| Crystal | Space group | Method | Remark | E_mix (ref. InGa2AlAs4 and InSb2AlAs4, both I-4) [meV/atom] |
|---|---|---|---|---|
| InGaSbAlAs4 | No. 82 | PBEsol+D3(BJ) | doubtful: it includes the strain energy of another functional's geometry | 39.28 |